Computed values

BiSnSbTe4, ultrathin sheet, biaxial strain ε_∥ = +3%
functional: PW91
orientationally averaged effective hole mass (harmonic average): 0.457 m_0

cubic ZrN
functional: LDA
c44: 122.6 GPa
Hill-averaged Poisson ratio: 0.258
longitudinal wave velocity of the polycrystalline aggregate: 8.173 km/s
polycrystalline shear wave velocity: 4.665 km/s
Debye temperature Θ_D from the average sound velocity: 681.3 K
measured: C44 138 GPa (rock salt), Poisson's ratio 0.25, Debye temperature 515 K (calorimetric)

NbInO2 in R-3m
functional: MACE-MPA-0 (machine-learned potential)
min. optical phonon freq. at Γ (imag. as negative): -33.41 cm^-1

Ge3Sn in P3m1
functional: PW91
density of states within about 0.2 eV of the Fermi energy: 0.172 states/eV per atom

Sc3LiNa2S6 in P2/m, external pressure of 5 GPa
functional: PBE
atomic volume: 17.5 Å³/atom

Hf2SiGeO8 in I-4
functional: MACE-MPA-0+D3(BJ) (machine-learned potential)
c44: 82.90 GPa
Hill-averaged Poisson ratio: 0.310
longitudinal wave velocity of the polycrystalline aggregate: 6.781 km/s
polycrystalline shear wave velocity: 3.560 km/s
Debye temperature Θ_D from the average sound velocity: 548.5 K

WTe2, ultrathin sheet, +3% uniaxial strain along the shortest lattice vector, other dimensions fixed
functional: PET-OMAD-S (machine-learned potential)
E_strain: 8.612 meV atom⁻¹
2D uniaxial stress σ (positive in tension): 2.512 N/m

R-Nb2O5 in C2/m
functional: PBE+D3(BJ)
remark: doubtful
average nearest-neighbor distance: 1.861 Å
closest interatomic contact involving niobium: 1.785 Å